Computed values

With PBE+D3(BJ), we obtain for 1T-tin disulfide a cell length a of 3.664 Å and a cell parameter along the c axis of 5.788 Å. Experimentally, SnS2 (P-3m1) has a = 3.645 Å (CdI2 type (C6)).
With r2SCAN, we obtain for a substitutional S impurity at the O site (next to 4 Zn) in MgZn$_{5}$O$_{6}$ [P2] (1 of 12 replaced) a cell length a of 4.642 Å, a b-axis length of 4.639 Å, a cell parameter along the c axis of 7.277 Å, an average distance from the dopant site to its 4 nearest neighbors of 2.232 Å and a ΔV$_{atom}$/V$_{atom}$ of 4.365 %.
Calculations on SnSi2O6 [C222] with PBEsol yield a cell length a of 5.216 Å, a b-axis length of 9.551 Å, a cell parameter along the c axis of 5.875 Å, a theoretical density of 3.073 g/cm³, an avg. NN distance r$_{NN}$ of 1.654 Å and a mean separation ⟨d⟩ between tin and its 4 closest neighbors of 1.928 Å.
Calculations on MnTe [P-3m1] with PBEsol yield a cell length a of 3.987 Å and a cell parameter along the c axis of 6.241 Å.